First-principles data

| compound | space group | case | theory | density of states within about 0.4 eV of the Fermi level [states/eV per atom] |
|---|---|---|---|---|
| Al8ZnNi6 | R-3 | - | DFT-PBEsol | 0.322 |
| Mg3AgIn12 | P4/mmm | - | r2SCAN+rVV10 | 0.385 |
| AgPd4Sc3 | R-3m | neutral V_Pd center (next to 3 Ag, 6 Pd and 5 Sc), 32-atom host supercell | optB88-vdW | 0.613 |
| GaTi4GeN2 | P-6m2 | Sn_Ga center, 1 out of 4 | rev-vdW-DF2 | 0.523 |